DFT results

At the transition-state theory on r2SCAN+rVV10 level, bis(ethylcyclopentadienyl)ruthenium adsorbed on a full inhibitor layer of benzotriazole (bound by benzotriazole → C6H4N3* + ½ H2; 5.0 per nm²), less one molecule per cell, on clean TiN (100) facet (in-plane cell area 1.78 nm²) (remark: not checked against measurements; with estimated vibrations) shows a Arrhenius activation energy of molecular desorption (250 °C) of 0.57 eV, a log10 of the prefactor of molecular desorption in s⁻¹ (250 °C) of 18.2, a log10 of the rate constant of molecular desorption in s⁻¹ (150 °C) of 11.5 and a log10 of the rate constant of molecular desorption in s⁻¹ (250 °C) of 12.8.

According to DFT (r2SCAN), an aluminum–hydrogen defect pair (Al(Zr)–H(i)) in monoclinic ZrO2 [P21/c] (charge -2, C1 symmetry, local vibrational mode: the 2nd highest of 3) has a harmonic wavenumber of 1339 cm-1, a harmonic wavenumber (72-site cell, one k-point) of 1344 cm-1, a harmonic wavenumber (D in place of the defect's H) of 966 cm-1 and a harmonic wavenumber (¹⁸O in place of ¹⁶O at an O 1.88 Å from the defect's Al) of 1337 cm-1.

At the PBEsol ΔSCF on r2SCAN+rVV10 geometries level, a Cl atom (in CH3Cl2HfO; bonded to Hf; Cl-Hf 2.34 Å) of the adsorbed product of the step O-HfCl3* + MeOH → O-HfCl2(OMe)* + HCl (earlier: HfCl4 binds at O-H and loses Cl as HCl) on OH-terminated α-cristobalite SiO2(101) bearing 4.9 single Si–OH groups per square nanometer (coverage = 0.61/nm2) (remark: not checked against measurements; the product may have lower forms) shows a core-level Cl 2p3/2 binding-energy shift (relative to Cl bonded to Hf in gaseous HfCl4) of -1.70 eV.

According to rev-vdW-DF2, *N2H4 → *NH2NH + *H on NH*-precovered Rh(111), 7.9 NH* nm⁻² (slab cell with a surface area of 1.01 nm²) (remark: not checked against measurements; the layer rearranges into a higher form than its reference, and a lower one may exist) has a reaction energy (each species adsorbed separately) of 0.73 eV.

According to transition-state theory on ωB97M-V//r2SCAN+rVV10 (no better than guessing on published processes), the initial uptake of Si2Cl6 after the inhibitor (dimethylamino)trimethylsilane (100 Pa; a full layer wherever it stays) on (2×1)-reconstructed Si(100) with each dimer atom capped by a single H compared with amorphous SiO2 bearing 4.1 OH/nm² (under 10 Pa of precursor) (remark: r2SCAN+rVV10 missed its lab check on sticking probabilities; first steps on ideal surfaces, not a film's selectivity; one patch of a glass that a learned potential made; the limits are for a further step that takes 1 s or no time; the slab has a lower form; this approach missed its lab check on selectivity) has a lower limit of log10 of the uptake rate on H-terminated Si over that on SiO2 (250 °C) of 0.6 and a upper limit of log10 of the uptake rate on H-terminated Si over that on SiO2 (250 °C) of 3.9.

According to DFT (r2SCAN), a Zn atom (bonded to 5 O; 3.80 Å from the defect) at an O vacancy (charge 0; the missing O was bonded to 2 In, 1 Ga and 1 Zn; nearest metals Zn at 1.5 Å, Ga at 1.6 Å, In at 2.3 Å, In at 2.6 Å and Zn at 3.8 Å) in InGaZnO4 in a low-density amorphous state at 5.53 g/cm³ (remark: not checked against measurements; a learned potential made the glass; with the core hole its sign may differ) has an initial-state Zn 1s binding-energy shift (relative to its element's mean in the defect-free film) of -0.57 eV and an initial-state Zn 1s binding-energy shift (relative to the same atom without the defect) of -0.03 eV.

At the B3LYP-D4/C-PCM level, the first transition state in the aqueous cleavage of the Si-O bond of Si(OH)2-O in the ring Si(OH)2O(SiH2O) (a cluster model of strained SiO2) by HF (3 further explicit waters, etchant at 1 mol/L, associative path; at this point: Si-F forms) shows a Si-O distance (bond to the leaving group) of 1.700 Å, a magnitude of the imaginary frequency of 134 cm-1, a Si-F distance (forming bond) of 2.452 Å and an angle between the forming bond and the bond to the leaving group of 167 degrees.

According to hybrid DFT (HSE06), arsenic replacing scandium (As(Sc)) in ordered Sc0.125Al0.875N [Cm] (ordered compound, μ_i set to the pure elements) (remark: a hybrid suits this metal reservoir poorly; not checked against measurements) has a formation energy with Fermi level in mid gap of 4.65 eV, a most stable charge with Fermi level in mid gap of 2 e, a formation energy with Fermi level at valence band top (charge +2) of -0.73 eV, a formation energy with Fermi level at valence band top (charge 0) of 6.33 eV and a formation energy with Fermi level at valence band top (charge -2) of 15.87 eV.

According to r2SCAN-D4//ωB97X-D3(BJ), gaseous SnMe3Ph (name: trimethyl(phenyl)tin) (remark: not checked against measurements) has a vertical ionization energy of 8.39 eV and an adiabatic ionization energy of 8.09 eV.

At the optB88-vdW//rev-vdW-DF2 level, the reaction Ru(Me-amd)2(CO)2* → Ru(Me-amd)2(CO)* + CO* on Ru(0001) precovered with 10.1 H per nm² (1.59 nm² cell, Me-amd: N,N'-dimethylacetamidinate) (remark: the same calculation in rev-vdW-DF2 missed its lab check on clean surfaces' barriers; the search may have missed a lower arrangement of the layer; any barrier to entering the layer is left out) shows an energy of the transition state relative to the gas-phase reactant of -2.68 eV.

At the ωB97M-V//ωB97X-D3(BJ) level, gaseous SiH3(OEt) (name: ethoxysilane) (remark: not checked against measurements) shows a vertical ionization energy of 10.46 eV and an adiabatic ionization energy of 9.89 eV.

At the LAK on r2SCAN geometries level, an In atom (neighbours O at 2.12, 2.15, 2.19, 2.24 and 2.51 Å; nearest metal Ga at 2.97 Å; 3.71 Å from the defect) at an O vacancy (charge +1; the missing O was bonded to 1 In and 2 Ga; nearest metals Ga at 1.7 Å, In at 1.9 Å, Ga at 2.3 Å, In at 2.7 Å and Ga at 3.5 Å) in a-In-Ga-O (cation ratio In:Ga = 1:2) (remark: not checked against measurements; a learned potential made the glass; the isotropic part lacks core polarization; this form is never the stable one in HSE06) shows an isotropic ¹¹⁵In hyperfine coupling of 654 MHz, a principal ¹¹⁵In hyperfine value (smallest in size) of 629 MHz, a principal ¹¹⁵In hyperfine value (middle in size) of 632 MHz and a principal ¹¹⁵In hyperfine value (largest in size) of 701 MHz.

At the ωB97M-V/SMD//B3LYP-D4 level, the third intermediate in the aqueous cleavage of the Si-N bond of Si(NH2)(OH)2-NHSiH3 (a cluster model of silicon nitride) by water (3 further explicit waters, in pure water, associative path; at this point: adduct) shows a Si-N Wiberg bond order (bond to the leaving group) of 0.35, an intrinsic atomic orbital charge on the central Si of 1.81 e and an intrinsic atomic orbital charge on the leaving N of -0.94 e.

According to r2SCAN+rVV10, a freestanding HfO2 membrane with (001) faces and 6 cation layers, derived from the antipolar orthorhombic Pbca polymorph (indexing cell 10.0 × 5.2 × 5.0 Å, biaxial strain: +3%, adsorbates: none) (remark: not checked against measurements) has a mean bond length of O bound to 2 cations (at the surface) of 1.97 Å, a mean Bader charge of O bound to 2 cations (at the surface) of -1.23 e, a mean bond length of O bound to 3 cations (at the surface) of 2.10 Å and a mean Bader charge of O bound to 3 cations (at the surface) of -1.29 e.

At the ωB97M-V with measured sublimation enthalpies and rev-vdW-DF2's formation energy of the solid level, the reaction IrH(PF3)4(g) + 5 AlH3(N(CH3)3)(g) → IrAl(s) + 4 AlF3(g) + 5 N(CH3)3(g) + 2 H2(g) + 4 PH3(g) (remark: this method missed its lab check) shows a reaction enthalpy at 298 K of -8.02 eV.

According to ωB97M-V//ωB97X-D3(BJ), gaseous SeH(SMe) (name: hydrido(methanethiolato)selenium) has a change in the cation's energy on relaxing from the neutral's geometry of -0.85 eV.